Simulation summary

NaMo3Te3 (space group P63/m) by r2SCAN -> bulk modulus B 35 GPa
zinc beryllium oxide (ZnBeO₂) (space group I4̄2d), temperature: 300, grain: 20 by r2SCAN -> κph ∥ c (300 K, BTE, r2SCAN) 23.50 W/(m K)
Hf2TiNb3O9N3 (space group P21), (001) surface by r2SCAN -> surface energy γ 1.22 J m-2
zirconium titanium nitride (Zr₄TiN₅) (space group I4/m) by r2SCAN -> formation energy -1.90 eV/atom
Ba2PtIn2BiAs2 (space group P3m1), (11-20) surface by r2SCAN+rVV10 -> vacuum work function 3.68 eV
calcium chromium ruthenium oxide (Ca₂CrRuO₆) (space group P2₁/c) by r2SCAN+U -> calculated Kane energy parameter of the lowest vertical band-to-band transition 0.00 eV, calculated absorption onset relative to the band gap 0.18 eV, birefringence Δn at 589 nm 0.027, n(589 nm) 2.12
nickel platinum oxide (NiPt₃O₆) (space group Pbam) by r2SCAN+U -> site magnetic moment (max.) 1.73 Bohr magnetons, magnetization 0.00 T, ferromagnetic stabilization energy relative to the lowest competing magnetic order -4 meV per magnetic atom
BaCu2O4 (space group Cmmm) by r2SCAN+rVV10 -> magnetic moment per atom 0.00 μB per atom